{"compound": "Mn-Ru-Co compound Mn2RuCo", "space_group": "Pmmm", "method": "DFT-PBE", "total magnetic moment per atom [μB/atom]": 1.32}
{"compound": "Cu2ScGaO4", "space_group": "P-3m1", "method": "DFT-PBEsol", "shear modulus (VRH average) [GPa]": 50.16, "isotropic Young's modulus in the Voigt–Reuss–Hill (VRH) scheme [GPa]": 135.7, "elastic stiffness c13 [GPa]": 109.0, "elastic stiffness c33 [GPa]": 440.6, "elastic stiffness c44 [GPa]": 22.89}